## β-Ga2O3, zinc-for-gallium substitution, Ga site type: 4 × O at mean 1.84 Å, spin polarization 2 μB at q = +1 and 1 μB at q = 0, metastable minimum used for q = 0
HISS results
remark: the host also self-traps holes; such barriers missed their lab check, and real ones can be far lower
height of the crossing point above the initial-state minimum in the configuration coordinate diagram, hole capture at q = 0: 0.00 eV
Marcus activation energy for hole capture by the defect in charge state 0: 0.00 eV

## 4H-SiC (space group P63mc), complex formed by antisite carbon on the silicon sublattice and a fluorine-for-carbon substitution, at the h site of Si and the k site of C, spin moment 1 μB in charge state +2 and 0 μB in charge state +1
r²SCAN results
remark: may be a broken-symmetry spin state; one vibration describes it poorly; such barriers missed their lab check, and real ones can be far lower
height of the crossing point above the initial-state minimum in the configuration coordinate diagram, hole capture at q = +1: 1.41 eV
Marcus activation energy for hole capture by the defect in charge state +1: 0.51 eV

## wurtzite GaN, complex formed by an arsenic-for-nitrogen substitution and a native nitrogen interstitial, total magnetic moment 0 μB for q = +3 and 1 μB for q = +2
r²SCAN results
remark: it has rearranged away from the named sites; one charge is never the lowest (negative U); one vibration describes it poorly; such barriers missed their lab check, and real ones can be far lower
height of the crossing point above the initial-state minimum in the configuration coordinate diagram, hole capture at q = +2: 0.20 eV

## baddeleyite-type HfO2, complex formed by a barium-for-hafnium substitution and a tantalum-for-hafnium substitution, total magnetic moment 1 μB for q = -2 and 2 μB for q = -3
r²SCAN results
remark: the spin is unsure; the pair isn't bound at some charges; one charge would lose its carrier to a band; such barriers missed their lab check, and real ones can be far lower
classical activation energy for electron capture at charge -2, from the CC diagram: 0.28 eV

## diamond cubic Si (space group Fd-3m), native silicon interstitial, total magnetic moment 0 μB for q = +2 and 1 μB for q = +1
r²SCAN results
remark: one charge is never the lowest (negative U); from an extrapolated curve; such barriers missed their lab check, and real ones can be far lower
classical activation energy for electron capture at charge +2, from the CC diagram: 0.03 eV
Marcus barrier for electron capture in charge state +2: 0.00 eV
Marcus activation energy for hole capture by the defect in charge state +1: 0.01 eV